MgPd2Ag6 (C2/m)
functional: MACE-MPA-0 (machine-learned potential)
formation enthalpy: -0.17 eV per atom

Hf$_{2}$Ga$_{2}$Al (Fdd2)
functional: PBEsol
formation enthalpy: -0.54 eV per atom

Pb$_{4}$SnS$_{4}$Te (R3m)
functional: rSCAN
remark: doubtful: it includes the strain energy of another functional's geometry
formation enthalpy: -0.59 eV per atom

HfZn2Ga2 (Cmcm)
functional: PBEsol
formation enthalpy: -0.31 eV per atom

Cu3Au-type TaIr$_{3}$
functional: MS-PBEl
remark: doubtful: it includes the strain energy of another functional's geometry
formation enthalpy: -0.71 eV per atom

AgInBi (Immm)
functional: r2SCAN+SOC
remark: doubtful: it includes the strain energy of another functional's geometry
formation enthalpy: 0.07 eV per atom

Sr$_{4}$PbS$_{5}$ (I4/mmm)
functional: HSE06
formation enthalpy: -1.99 eV per atom

Ti$_{4}$Nb$_{2}$Mo (P$\bar{1}$)
functional: HSE06
remark: doubtful: it includes the strain energy of another functional's geometry
formation enthalpy: 0.02 eV per atom

Ca2CdAsSb (Cmc21)
functional: TPSS
formation enthalpy: -0.91 eV per atom

CaZrAsPO$_{8}$ (Cm)
functional: PBEsol
formation enthalpy: -2.55 eV per atom

Sb$_{4}$Te$_{3}$SeBr$_{4}$ (P3m1)
functional: optB86b-vdW
formation enthalpy: -0.52 eV per atom

Au$_{5}$SnAs$_{2}$ (Immm)
functional: r²SCAN
formation enthalpy: 0.13 eV per atom

Sc$_{2}$NiPtPd$_{2}$ZnCd (I2$_{1}$2$_{1}$2$_{1}$)
functional: PBEsol
formation enthalpy: -0.69 eV per atom

V$_{3}$Ru (Fm$\bar{3}$m)
functional: r2SCAN+SOC
formation enthalpy: -0.33 eV per atom

ZrTi$_{2}$N$_{4}$ (Cmcm)
functional: PBEsol
formation enthalpy: -1.64 eV per atom

CaHgSn (P63mc)
functional: PET-OMat-S (machine-learned potential)
formation enthalpy: -0.52 eV per atom